Q: What does r2SCAN+SOC give for a tetragonal La2Sn2Sr(100) slab (#127) (13.5 Å film)?
A: The work function is 3.6 eV.

Q: What does DFT (r2SCAN) give for a monoclinic Hf2N3Ti(100) slab (#11) (10.8 Å film)?
A: The work function is 3.9 eV.

Task: estimate the vdW-DF-cx result for a monoclinic CoNi5(001) slab (#10) (18.0 Å film).
Answer: work function 5.0 eV

Q: What does DFT-PBEsol give for a hexagonal Al3Ge2Hf3Pt(10-10) slab (#189) (17.6 Å film)?
A: The work function is 3.7 eV.

Q: What does DFT (r2SCAN) give for a tetragonal Ba2Ge2OY2(100) slab (#139) (11.6 Å film)?
A: The work function is 2.9 eV.

Q: What does PBEsol+SOC give for a tetragonal NpRu2Si2(100) slab (#139) (4.1 Å film)?
A: The work function is 4.6 eV.

Q: What does MS-B86bl give for an orthorhombic Al3TaTi2(010) slab (#65) (11.9 Å film)?
A: The work function is 3.8 eV.

Task: estimate the DFT (LDA) result for a tetragonal CoGe2Ir(110) slab (#123) (6.2 Å film) (remark: doubtful).
Answer: work function 5.0 eV